compound  space group  measured  functional  rigidity modulus [GPa]  Young's modulus E [GPa]
N8Na2TaW5  P-6m2, #187  -  r2SCAN  151  376
Ta8Nb8InSe6S  Cm  -  r2SCAN+rVV10  62  155
Be2NiRhTa2  Cmcm, #63  -  r2SCAN  90  236
Sb3Sc6Te6Tl2  R-3, #148  -  r2SCAN  20  51
GePa3Se2  Immm, #71  -  r2SCAN+D4  37  101
K2O5Si2  Cmme, #67  K2O5Si2 (amorphous): shear modulus 18 GPa, Young's modulus 48.9 GPa  r2SCAN  20  53
Li15W4O20  P-1  -  r2SCAN+U  50  124
Cu2NiSr3  Cmcm, #63  -  r2SCAN  17  43
NbO6Ru2  Pmmn, #59  -  r2SCAN  93  246
MnPd15AsS15  P1  -  r2SCAN  32  88
Cu5O3  P-3m1, #164  -  r2SCAN  6  17
ZnAl2Te4  I-4  -  r2SCAN  22  54
MnFe3Si4  R3  -  r2SCAN  115  292
BN2O4Rb2Y3  P63/mmc, #194  -  r2SCAN  43  112
GdLa3O24W6  P1, #1  -  r2SCAN  25  66
AgBa4O12Ta3  R-3, #148  -  r2SCAN  36  99